1. CrHf4CN4 [I4mm]: LAK calculated VBM–CBM gap 0.00 eV
2. Mn-Pt-Cu compound Mn3Pt12Cu [P4/mmm]: MN15-L calculated VBM–CBM gap 0.00 eV
3. CSe2 [P42/mnm]: HSE06+BSE binding energy of the first direct exciton 2.221 eV, lowest bright exciton energy 2.583 eV
4. Mg-Cu compound Mg2Cu [Fm-3m]: WC formation energy per atom 0.07 eV atom⁻¹; vs lab value: Mg2Cu (orthorhombic, Fddd): formation enthalpy = -29.5 kJ/mol (298 K)
5. gold mercury gallium telluride (AuHg2GaTe4) [I-4]: MACE-MPA-0 (machine-learned potential) minimum optical phonon frequency ω_min at the Γ point (imaginary modes negative) 25.28 cm^-1
6. Sc-Hf-Pd compound Sc2HfPd [P4/mmm]: DFT (r2SCAN) elastic-constant Debye temperature T_D 284.6 K
7. Sr3Ag2Zn2Sb4 [P-3m1], +6.75% shear strain between [1-100] and [0001]: PET-OMAD-S (machine-learned potential) elastic strain energy 6.598 meV/atom, shear stress 1.224 GPa
8. CdInLaTeSe2 [Pm]: PET-OMAD-S (machine-learned potential) minimum optical phonon frequency ω_min at the Γ point (imaginary modes negative) 23.04 cm^-1
9. P2S3 [P21/c]: DFT (LDA) calculated VBM–CBM gap 2.08 eV
10. MgGeO3 [P4mm]: r2SCAN+rVV10 m_e* 0.26 m_e
11. ytterbium nickel arsenide (YbNi2As2) [I4/mmm], biaxially strained by +2% in the (100) plane: DFT (r2SCAN) (remark: doubtful: the average over energy may be far from the value at the Fermi level itself, and can even change the other way) electronic DOS in a window of about ±0.2 eV centered on the Fermi energy 0.877 states/eV per atom
12. indium selenide (In3Se4) [R-3m], at p = 3 GPa: BEEF-vdW mean atomic volume 25.1 A^3/atom